Within PBE0-D3(BJ)//ωB97X-D3(BJ), the gas-phase dissociative ionization e⁻ + Hf(iPr)(OMe)3 → Hf(OMe)3⁺ + iPr + 2 e⁻ (remark: not checked against measurements) is found to have a thermodynamic threshold energy at 0 K of 8.79 eV.

Within CCSD(T)//ωB97X-D3(BJ), the gas-phase ion-pair formation e⁻ + Nb(O)H3 → Nb(O)H2⁺ (rearranged) + H⁻ + e⁻ (remark: not checked against measurements; some of this molecule's thresholds have a large triples correction; a ground state's spin is unsure) is found to have a thermodynamic threshold energy at 0 K of 10.13 eV.

dissociative electron capture by gaseous GaH(OH2) to form atomic hydrogen and Ga(OH2)⁻ (a loose cluster of fragments) was studied in ωB97M-V//ωB97X-D3(BJ) (remark: not checked against measurements), where its thermodynamic threshold energy at 0 K equals 2.52 eV.

Within r2SCAN-D4//ωB97X-D3(BJ), the gas-phase dissociative ionization e⁻ + SnMe3(SiH3) → SnMe2(SiH3) + CH3⁺ + 2 e⁻ (remark: not checked against measurements) is found to have a thermodynamic threshold energy at 0 K of 12.77 eV.

the gas-phase dissociative ionization e⁻ + ZrMeCl3 → ZrCl3 + CH3⁺ + 2 e⁻ was studied in B2GP-PLYP-D3(BJ)//ωB97X-D3(BJ) (remark: not checked against measurements), where its thermodynamic threshold energy at 0 K equals 12.77 eV.

Within ωB97M-V//ωB97X-D3(BJ), the dissociative attachment process e + SiOBr → Br⁻ + SiO in the gas phase (remark: not checked against measurements) is found to have a thermodynamic threshold energy at 0 K of -2.19 eV.

the gas-phase dissociative electron attachment e⁻ + CuO2 → CuO⁻ + O was studied in ωB97M-V//ωB97X-D3(BJ) (remark: not checked against measurements; unsure, as CCSD(T) disagrees; the double hybrid and the other functionals disagree; a ground state's spin is unsure), where its thermodynamic threshold energy at 0 K equals 1.15 eV.

Within PBE0-D3(BJ)//ωB97X-D3(BJ), the formation of the SiF2(OAc)⁺/F⁻ ion pair in electron collisions with free SiF3(OAc) molecules (remark: not checked against measurements) is found to have a thermodynamic threshold energy at 0 K of 9.99 eV.

Within CCSD(T)//ωB97X-D3(BJ), H⁺ fragment ion production via e⁻ + Rh(O)H2 → Rh(O)H + H⁺ + 2e⁻ in the gas phase (remark: not checked against measurements; some of this molecule's thresholds have a large triples correction) is found to have a thermodynamic threshold energy at 0 K of 16.11 eV.

Within PBE0-D3(BJ)//ωB97X-D3(BJ), the gas-phase dissociative electron attachment e⁻ + Pt(acac) → Pt⁻ + acac (acac: acetylacetonato) (remark: not checked against measurements) is found to have a thermodynamic threshold energy at 0 K of 0.95 eV.

Within r2SCAN-D4//ωB97X-D3(BJ), the gas-phase ion-pair formation e⁻ + RhCp(CO)(py) → Rh(CO)(py)⁺ + Cp⁻ + e⁻ (py: pyridine) (remark: not checked against measurements; a ground state's spin is unsure) is found to have a thermodynamic threshold energy at 0 K of 8.01 eV.

the GeCl3⁺ + Cl + 2e⁻ channel in electron ionization of gaseous GeCl4 was studied in ωB97M-V//ωB97X-D3(BJ) (remark: not checked against measurements), where its thermodynamic threshold energy at 0 K equals 12.26 eV.